Computed values

Task: estimate the r2SCANh result for Li5AlS4 in P2_1/m, monoclinic.
Answer: magnetic moment per atom 0.00 μ_B/atom

Q: What does r2SCAN+rVV10 give for Cs2Si2O3S2 in Cmc2_1, orthorhombic?
A: The magnetic moment per atom is 0.00 μ_B/atom.